| Formula | Space group | Theory | Result |
|---|---|---|---|
| MgCuGa₂ intermetallic | Cmcm | r2SCAN meta-GGA | mean Bader charge (Mg) 1.60 e; mean Bader charge (Cu) -0.86 e; mean Bader charge (Ga) -0.37 e |
| PrNiZn | P-62m | r2SCAN meta-GGA | mean Bader charge (Pr) 1.29 e; mean Bader charge (Ni) -0.97 e; mean Bader charge (Zn) -0.32 e |
| zirconium ruthenium chloride (Zr₆RuCl₁₅) | Im3̄m | r2SCAN+rVV10 | mean Bader charge (Zr) 2.07 e; mean Bader charge (Ru) -2.22 e; mean Bader charge (Cl) -0.68 e |
| NiAgAu₂ intermetallic | P4/mmm | r2SCAN meta-GGA | mean Bader charge (Ni) 0.37 e; mean Bader charge (Ag) 0.21 e; mean Bader charge (Au) -0.29 e |
| ZrTe3 | Cmcm | r2SCAN+rVV10 | mean Bader charge (Zr) 1.71 e; mean Bader charge (Te) -0.57 e |
| barium gold aluminum germanide (Ba₂Au₃AlGe₄) | P4̄m2 | r2SCAN meta-GGA | mean Bader charge (Ba) 1.29 e; mean Bader charge (Au) -0.88 e; mean Bader charge (Al) 1.24 e; mean Bader charge (Ge) -0.30 e |
| RbMnSe2 | I-4m2 | r2SCAN+rVV10 | mean Bader charge (Rb) 0.79 e; mean Bader charge (Mn) 1.13 e; mean Bader charge (Se) -0.96 e |
| CsCmS₂ | R3̄m | r2SCAN+rVV10 | mean Bader charge (Cs) 0.78 e; mean Bader charge (Cm) 1.86 e; mean Bader charge (S) -1.32 e |
| titanium copper carbide (Ti₄CuC₃) | P6₃/mmc | r2SCAN meta-GGA | mean Bader charge (Ti) 1.66 e; mean Bader charge (Cu) -0.96 e; mean Bader charge (C) -1.89 e |
| Ca₃FeScSi₃O₁₂ | Ia3̄ | r2SCAN+U | mean Bader charge (Ca) 1.62 e; mean Bader charge (Fe) 2.00 e; mean Bader charge (Sc) 2.14 e; mean Bader charge (Si) 3.30 e; mean Bader charge (O) -1.57 e |
| ScNi2In | Pmma | r2SCAN meta-GGA | mean Bader charge (Sc) 1.53 e; mean Bader charge (Ni) -0.57 e; mean Bader charge (In) -0.39 e |
| Y4ScZn5 | P4/mmm | r2SCAN meta-GGA | mean Bader charge (Y) 1.48 e; mean Bader charge (Sc) 1.44 e; mean Bader charge (Zn) -1.47 e |
| Co₃Pt intermetallic | Pmm2 | r2SCAN meta-GGA | mean Bader charge (Co) 0.25 e; mean Bader charge (Pt) -0.76 e |
| CuAsSe₂ | Cm | r2SCAN+rVV10 | mean Bader charge (Cu) 0.41 e; mean Bader charge (As) 0.47 e; mean Bader charge (Se) -0.44 e |
| ZrReSi | P-62m | r2SCAN meta-GGA | mean Bader charge (Zr) 1.61 e; mean Bader charge (Re) -0.93 e; mean Bader charge (Si) -0.69 e |
| Ca6Au5Sb | Immm | r2SCAN meta-GGA | mean Bader charge (Ca) 1.39 e; mean Bader charge (Au) -1.36 e; mean Bader charge (Sb) -1.58 e |
| K3PrBi2Se6 | C2/m | r2SCAN+rVV10 | mean Bader charge (K) 0.80 e; mean Bader charge (Pr) 1.89 e; mean Bader charge (Bi) 1.20 e; mean Bader charge (Se) -1.11 e |
| argyrodite-type Ag₈TiS₆ | - | r2SCAN meta-GGA | mean Bader charge (Ag) 0.40 e; mean Bader charge (Ti) 1.79 e; mean Bader charge (S) -0.83 e |
| SrPdAgZn intermetallic | R3m | r2SCAN meta-GGA | mean Bader charge (Sr) 1.39 e; mean Bader charge (Pd) -0.93 e; mean Bader charge (Ag) -0.56 e; mean Bader charge (Zn) 0.11 e |
| gadolinium nickel boride (GdNi₁₂B₆) | Cmc2₁ | r2SCAN meta-GGA | mean Bader charge (Gd) 1.75 e; mean Bader charge (Ni) -0.01 e; mean Bader charge (B) -0.28 e |
| KAsH₂ | Pmmn | r2SCAN meta-GGA | mean Bader charge (K) 0.82 e; mean Bader charge (As) -0.17 e; mean Bader charge (H) -0.32 e |
| PrPdZn intermetallic | P6̄2m | r2SCAN meta-GGA | mean Bader charge (Pr) 1.45 e; mean Bader charge (Pd) -1.26 e; mean Bader charge (Zn) -0.19 e |
| Hf₂TiNi₂Pd₂As₄ | Pm | r2SCAN meta-GGA | mean Bader charge (Hf) 1.73 e; mean Bader charge (Ti) 1.41 e; mean Bader charge (Ni) -0.13 e; mean Bader charge (Pd) -0.48 e; mean Bader charge (As) -0.91 e |
| Sr2PbO4-type Mn₂GeO₄ | - | r2SCAN+U | mean Bader charge (Mn) 1.51 e; mean Bader charge (Ge) 2.49 e; mean Bader charge (O) -1.38 e |
| Y3MgCu2 | P4/mmm | r2SCAN meta-GGA | mean Bader charge (Y) 1.35 e; mean Bader charge (Mg) -0.60 e; mean Bader charge (Cu) -1.73 e |
| ZnGa2S4 | P-42m | r2SCAN meta-GGA | mean Bader charge (Zn) 0.96 e; mean Bader charge (Ga) 1.32 e; mean Bader charge (S) -0.90 e |
| TiFe₄Al intermetallic | F4̄3m | r2SCAN meta-GGA | mean Bader charge (Ti) 1.31 e; mean Bader charge (Fe) -0.58 e; mean Bader charge (Al) 1.02 e |
| BaCeAgSe₂S | Cmcm | r2SCAN+rVV10 | mean Bader charge (Ag) 0.18 e; mean Bader charge (Ba) 1.48 e; mean Bader charge (Ce) 1.80 e; mean Bader charge (Se) -1.15 e; mean Bader charge (S) -1.16 e |
| alpha-quartz GeO₂ | - | r2SCAN meta-GGA | mean Bader charge (Ge) 2.55 e; mean Bader charge (O) -1.28 e |
| C15 CaPd₂ | - | r2SCAN meta-GGA | mean Bader charge (Ca) 1.38 e; mean Bader charge (Pd) -0.69 e |
| KTlSeO₃ | P3̄m1 | r2SCAN meta-GGA | mean Bader charge (K) 0.87 e; mean Bader charge (Tl) 0.76 e; mean Bader charge (Se) 1.96 e; mean Bader charge (O) -1.19 e |
| AgScCr₂O₈·2H₂O | P1̄ | r2SCAN meta-GGA | mean Bader charge (Ag) 0.84 e; mean Bader charge (Sc) 2.19 e; mean Bader charge (Cr) 2.20 e; mean Bader charge (O) -1.01 e; mean Bader charge (H) 0.66 e |